Computed values

According to DFT-r2SCAN, K2ZrTe3O12 in R-3m has a hole effective mass in the ab plane of 6.1 m_e and a c-axis hole effective mass of 1.4 m_e.
According to DFT-r2SCAN, Fe2NiPt8 in C2/m has an EFG tensor eigenvalue V_zz for Fe of -1.24 ×10²¹ V/m², an iron electric field gradient (EFG) asymmetry parameter of 0.38, an EFG tensor eigenvalue V_zz for Ni of 4.72 ×10²¹ V/m², a nickel electric field gradient (EFG) asymmetry parameter of 0.45, a size of the Ni NMR quadrupolar coupling C_Q of 18.5 MHz and a highest nuclear quadrupole resonance frequency of nickel of 9.56 MHz.
According to DFT-r2SCAN, PuZrAs2 in R-3m has an absolute local spin moment on Pu including SOC of 4.67 μ_B.
At the DFT-r2SCAN level, NiCd in Fd-3m shows a Ni 3d PDOS per atom integrated over occupied states of 8.9, a Ni 3d-band center vs. E_F (occupied states) of -2.00 eV, a Cd 4d PDOS per atom integrated over occupied states of 10 and a Cd 4d-band center vs. E_F (occupied states) of -9.34 eV.
According to DFT-r2SCAN, Ti3RhSi3 in Cmcm has a reflectance at a wavelength of 450 nm of 46 %, a reflectance at a wavelength of 550 nm of 50 %, a reflectance at a wavelength of 633 nm of 53 % and a reflectance at a wavelength of 650 nm of 54 %.
According to DFT-r2SCAN, Mg4Pt3Zn in I4/mmm has a N_5d(E_F) of Pt in states/(eV·Pt atom) of 0.19 and a N_3d(E_F) of Zn in states/(eV·Zn atom) of 0.006.
At the DFT-r2SCAN level, Cu2HgGeSe2S2 in C2 shows a rigidity modulus of 26.5 GPa, a Young's modulus of 70.5 GPa, a Poisson ratio (ν) of 0.33, a crystal density of 6.01 g/cm^3, a bulk modulus under hydrostatic loading of 69.2 GPa and an A^U of 0.90.
At the DFT-HSE06 level, Ba2VCl6 in P21/c shows a theoretical lowest direct bandgap of 4.41 eV.
At the DFT-r2SCAN level, Ti4Ir5Al in P4/mmm shows a resistivity × MFP, worst axis of 47.3 ×10⁻¹⁶ Ω m².
At the DFT-r2SCAN level, SmCrB4 in Pbam shows an elastic constant C11 of 493 GPa, an elastic constant C12 of 53.0 GPa, an elastic constant C13 of 78.0 GPa, an elastic constant C22 of 490 GPa, an elastic constant C23 of 83.2 GPa and an elastic constant C33 of 377 GPa.
According to DFT-r2SCAN, Y2Pd2Si in C2/c has a rigidity modulus of 31.4 GPa, a Young's modulus of 85.8 GPa, a Poisson ratio (ν) of 0.37, a crystal density of 6.99 g/cm^3, a bulk modulus under hydrostatic loading of 108 GPa and an A^U of 2.5.
According to r2SCAN+rVV10, La8As3NTe4 in R-3m has a N_5d(E_F) of La in states/(eV·La atom) of 0.64, a N_4f(E_F) of La in states/(eV·La atom) of 0.084, a N_4s(E_F) of As in states/(eV·As atom) of 0.002, a N_4p(E_F) of As in states/(eV·As atom) of 0.060, a N_2p(E_F) of N in states/(eV·N atom) of 0.035 and a N_5s(E_F) of Te in states/(eV·Te atom) of 0.002.
At the DFT-r2SCAN level, ScZrFeCo in F-43m shows a N_3d(E_F) of Sc in states/(eV·Sc atom) of 0.19, a N_4d(E_F) of Zr in states/(eV·Zr atom) of 0.27, a N_3d(E_F) of Fe in states/(eV·Fe atom) of 0.38 and a N_3d(E_F) of Co in states/(eV·Co atom) of 0.12.
According to r2SCAN+rVV10 shifted to the HSE06 gap, RbZnPuTe3 in Cmcm has a long-wavelength refractive index of 2.49, an ion-clamped dielectric constant of 6.22, an optical constant n at 589 nm of 2.95, a birefringence Δn at long wavelengths of 0.209, a birefringence at 589 nm of 0.755 and a photon energy at which the direct absorption coefficient reaches 1 μm⁻¹ of 2.01 eV.
At the DFT-r2SCAN level, Ta5GaP2 in I4/mcm shows a 400–700 nm absorption cross section per volume of a sphere in water in the small-particle limit of 14 μm²/μm³ and a 700–1350 nm absorption cross section per volume of a sphere in water in the small-particle limit of 5.1 μm²/μm³.
According to DFT-r2SCAN, Hf3Ni2Pd2P4 in Pm has a P 3p PDOS per atom integrated over occupied states of 3.8 and a P 3p-band center vs. E_F (occupied states) of -4.74 eV.
According to DFT-r2SCAN, Eu3Rh8B6 in Fmmm has an average Bader charge of Eu of 1.37 e, an average Bader charge of Rh of -0.44 e and an average Bader charge of B of -0.10 e.
According to DFT-r2SCAN, MgZr3Fe8 in R3m has a site-projected magnetic moment of Mg of -0.18 μ_B.
According to DFT-r2SCAN, Ti3MoZn2 in Cmmm has an EFG tensor eigenvalue V_zz for Mo of -2.97 ×10²¹ V/m², a molybdenum electric field gradient (EFG) asymmetry parameter of 0.96, a size of the Mo NMR quadrupolar coupling C_Q of 1.58 MHz and a highest nuclear quadrupole resonance frequency of molybdenum of 0.420 MHz.
According to r2SCAN+rVV10 shifted to the HSE06 gap, C9H10ClFO2S in P-1 has a photon energy at which the direct absorption coefficient reaches 1 μm⁻¹ of 4.97 eV, a theoretical absorption onset relative to the band gap of 0.06 eV, a photon energy at which the direct absorption coefficient reaches 10 μm⁻¹ of 5.10 eV, a linear absorption coefficient (direct transitions, 589 nm) of 0.00 per μm and an ideal solar cell efficiency for a 0.5 μm thick absorber with direct absorption only of 0.0 %.
At the r2SCAN+rVV10 level, C21H13ClO in P-1 shows a mean atoms-in-molecules (AIM) basin volume for C of 10.6 Å^3, a mean atoms-in-molecules (AIM) basin volume for H of 6.5 Å^3, a mean atoms-in-molecules (AIM) basin volume for O of 17.2 Å^3 and a mean atoms-in-molecules (AIM) basin volume for Cl of 30.3 Å^3.
At the DFT-r2SCAN level, Ni2TeSe in Amm2 shows an interband imaginary permittivity ε″ at 0.5 eV of 90, an interband imaginary permittivity ε″ at 0.75 eV of 50, an interband imaginary permittivity ε″ at 1 eV of 36, an interband imaginary permittivity ε″ at 1.25 eV of 24, an interband imaginary permittivity ε″ at 1.5 eV of 17 and an interband imaginary permittivity ε″ at 2 eV of 14.
According to r2SCAN + SOC, FrZnH3 in P21/c has a magnitude of the valence-band spin splitting of 0.00 meV, a k-linear spin-splitting coefficient of the valence band of 0.00 eV Å, a spin splitting of the conduction band of 0.00 meV and a conduction-band spin-splitting coefficient α of 0.00 eV Å.
At the DFT-r2SCAN level, GdPt2In in P63/mmc shows a Drude plasma energy ħΩ_p of 4.82 eV, a root-mean-square Fermi velocity of 6.18 ×10⁵ m/s, a ρλ of 14.2 ×10⁻¹⁶ Ω m², a lowest Drude plasma frequency of 4.35 eV, an ω_p,max of 5.04 eV and a figure of merit ρλ along the optimal transport axis of 13.1 ×10⁻¹⁶ Ω m².
At the r2SCAN+U shifted to the HSE06 gap level, NiCrO4·H2O in C2/c shows a long-wavelength refractive index of 2.09, an ion-clamped dielectric constant of 4.38, an optical constant n at 589 nm of 2.20, a birefringence Δn at long wavelengths of 0.167, a birefringence at 589 nm of 0.193 and an Abbe no. of 12.
At the r2SCAN+rVV10 level, FrTaSiS5 in P-1 shows a splitting of the top two valence bands of 0.09 eV.
According to DFT-r2SCAN, Rb3AgPu2O9 in P-3m1 has an effective mass of conduction electrons within the a–b plane of 3.4 m_e and an electron m* (∥ c) of 12 m_e.
At the r2SCAN+rVV10 level, SnSb2Te4 in Cmcm shows a Re(ε) at 633 nm of -3.4 and an imaginary part of the dielectric function at 633 nm of 41.
According to r2SCAN+rVV10, Cs2NaLuBi2 in Ibam has an average Bader charge of Cs of 0.68 e, an average Bader charge of Na of 0.79 e, an average Bader charge of Lu of 1.53 e and an average Bader charge of Bi of -1.84 e.
At the r2SCAN+U shifted to the HSE06 gap level, CaNiFeO(PO4)2 in Pnma shows a long-wavelength refractive index of 2.05, an ion-clamped dielectric constant of 4.20, an optical constant n at 589 nm of 1.90, a birefringence Δn at long wavelengths of 0.209, a birefringence at 589 nm of 0.508 and a photon energy at which the direct absorption coefficient reaches 1 μm⁻¹ of 1.81 eV.
According to DFT-r2SCAN, SnNb(PO4)2 in C2/m has a mean combined spin moment of each Nb atom and the polarization it induces of 1 μ_B.
At the r2SCAN+U level, ZnCrAsO6 in P42nm shows a volume of 10 Å3/atom.